Mo1 Nb2 Re1 Se8 (P3m1, no. 156), -1% biaxial strain in the (0001) plane | r2SCAN+rVV10 | cell volume per atom: 21 Å3/atom
Tl2CuAuI6 (I4/mmm) | vdW-DF-C09 | cell volume per atom: 34 Å3/atom